When In4AsBi3 (space group R3m) (at the lattice parameters of Ga4AsBi3) is calculated with SevenNet-l3i5 (machine-learned potential) (remark: without LO-TO splitting), the top zone-centre optical mode is 215 cm⁻¹.